OFR2 run on SrPb4Se5 (Immm) finished: hole eff. mass (directional harmonic avg.) = 0.220 m_e
r²SCAN+D3(BJ) run on monoclinic Al1 In3 Te6 (Cm) (remark: without LO-TO splitting) finished: highest-frequency Γ mode without LO–TO splitting = 380 cm^-1